Computed values

TlAlAs2 (P4/mmm), at 4.5 GPa; PBE+D3(BJ) (remark: doubtful); DOS within ~0.2 eV of E_F 0.354 states/eV per atom